At the HSE06 level, InCo4CuSe8 (space group F-43m, no. 216) shows a calculated smallest direct gap of 1.60 eV, a calculated E_gap with SO coupling of 0.73 eV and a calculated SOC-corrected minimum direct gap of 1.45 eV.
At the HSE06 level, Ce2NBr3 (space group I41/a) shows a calculated smallest direct gap of 3.81 eV.